First-principles data

monoclinic vanadium tin sulfide (VSnS4) in P2/m, No. 10
functional: DFT-LDA
remark: not the ground state
total magnetic moment per atom: 0.0 μ_B/atom